Simulation summary

Q: What does a collision-limit estimate on ωB97M(2)//PBE0-D3(BJ) give for the gas-phase reaction Zr(nPr)Cl3 → ZrCl3 + nPr (remark: not checked against measurements)?
A: The log10 of an upper bound on the high-pressure rate constant in s⁻¹ (200 °C) is -11.8, the log10 of an upper bound on the high-pressure rate constant in s⁻¹ (300 °C) is -6.4 and the log10 of an upper bound on the high-pressure rate constant in s⁻¹ (400 °C) is -2.6.

Q: What does a collision-limit estimate on PBE0-D3(BJ) give for the gas-phase reaction GaI → Ga + I (remark: not checked against measurements; spin-orbit coupling is treated only roughly)?
A: The log10 of an upper bound on the high-pressure rate constant in s⁻¹ (200 °C) is -22.2, the log10 of an upper bound on the high-pressure rate constant in s⁻¹ (300 °C) is -15.8 and the log10 of an upper bound on the high-pressure rate constant in s⁻¹ (400 °C) is -11.3.

Task: estimate the a collision-limit estimate on r²SCAN-D4//PBE0-D3(BJ) result for the gas-phase reaction Ti(OMe)4(NH3) → Ti(OMe)4 + NH3 (remark: not checked against measurements).
Answer: log10 of an upper bound on the high-pressure rate constant in s⁻¹ (200 °C) 12.3 and log10 of an upper bound on the high-pressure rate constant in s⁻¹ (300 °C) 13.1

Task: estimate the a collision-limit estimate on CCSD(T)//PBE0-D3(BJ) result for the gas-phase reaction RuCpI(CO)2 → RuI(CO)2 + Cp (remark: not checked against measurements).
Answer: log10 of an upper bound on the high-pressure rate constant in s⁻¹ (200 °C) -22.3, log10 of an upper bound on the high-pressure rate constant in s⁻¹ (300 °C) -14.7 and log10 of an upper bound on the high-pressure rate constant in s⁻¹ (400 °C) -9.4

Q: What does a collision-limit estimate on PBE0-D3(BJ) give for the gas-phase reaction Hf(NH2)(NMe2)3 → Hf(NMe2)3 + NH2 (remark: not checked against measurements)?
A: The log10 of an upper bound on the high-pressure rate constant in s⁻¹ (200 °C) is -29.8, the log10 of an upper bound on the high-pressure rate constant in s⁻¹ (300 °C) is -21.6 and the log10 of an upper bound on the high-pressure rate constant in s⁻¹ (400 °C) is -15.8.

Q: What does a collision-limit estimate on ωB97M(2)//PBE0-D3(BJ) give for the gas-phase reaction Ag(thd) → Ag + thd (thd: 2,2,6,6-tetramethyl-3,5-heptanedionato) (remark: not checked against measurements)?
A: The log10 of an upper bound on the high-pressure rate constant in s⁻¹ (200 °C) is -9.3, the log10 of an upper bound on the high-pressure rate constant in s⁻¹ (300 °C) is -4.5 and the log10 of an upper bound on the high-pressure rate constant in s⁻¹ (400 °C) is -1.2.

Q: What does a collision-limit estimate on ωB97M-V//PBE0-D3(BJ) give for the gas-phase reaction WF4Cl2 → WF4Cl + Cl (remark: not checked against measurements)?
A: The log10 of an upper bound on the high-pressure rate constant in s⁻¹ (200 °C) is -11.6, the log10 of an upper bound on the high-pressure rate constant in s⁻¹ (300 °C) is -6.5 and the log10 of an upper bound on the high-pressure rate constant in s⁻¹ (400 °C) is -2.8.

Q: What does a collision-limit estimate on r²SCAN-D4//PBE0-D3(BJ) give for the gas-phase reaction AlMe2Cl(NH3) → AlMe2Cl + NH3 (remark: not checked against measurements)?
A: The log10 of an upper bound on the high-pressure rate constant in s⁻¹ (200 °C) is 4.7, the log10 of an upper bound on the high-pressure rate constant in s⁻¹ (300 °C) is 6.8 and the log10 of an upper bound on the high-pressure rate constant in s⁻¹ (400 °C) is 8.3.

Task: estimate the a collision-limit estimate on PBE0-D3(BJ) result for the gas-phase reaction BH3(NHMe2) → BH3 + HNMe2 (remark: not checked against measurements).
Answer: log10 of an upper bound on the high-pressure rate constant in s⁻¹ (200 °C) 0.4, log10 of an upper bound on the high-pressure rate constant in s⁻¹ (300 °C) 3.4 and log10 of an upper bound on the high-pressure rate constant in s⁻¹ (400 °C) 5.6

Q: What does a collision-limit estimate on CCSD(T)//PBE0-D3(BJ) give for the gas-phase reaction ZnF(OH) → ZnF + OH (remark: not checked against measurements)?
A: The log10 of an upper bound on the high-pressure rate constant in s⁻¹ (200 °C) is -28.4, the log10 of an upper bound on the high-pressure rate constant in s⁻¹ (300 °C) is -20.4 and the log10 of an upper bound on the high-pressure rate constant in s⁻¹ (400 °C) is -14.8.

Task: estimate the a collision-limit estimate on ωB97M-V//PBE0-D3(BJ) result for the gas-phase reaction GeH3(OH) → GeH3 + OH (remark: not checked against measurements).
Answer: log10 of an upper bound on the high-pressure rate constant in s⁻¹ (200 °C) -28.0, log10 of an upper bound on the high-pressure rate constant in s⁻¹ (300 °C) -20.1 and log10 of an upper bound on the high-pressure rate constant in s⁻¹ (400 °C) -14.5

Task: estimate the a collision-limit estimate on r²SCAN-D4//PBE0-D3(BJ) result for the gas-phase reaction Ge(thd)2 → Ge(thd) + thd (thd: 2,2,6,6-tetramethyl-3,5-heptanedionato) (remark: not checked against measurements).
Answer: log10 of an upper bound on the high-pressure rate constant in s⁻¹ (200 °C) -16.9, log10 of an upper bound on the high-pressure rate constant in s⁻¹ (300 °C) -10.2 and log10 of an upper bound on the high-pressure rate constant in s⁻¹ (400 °C) -5.4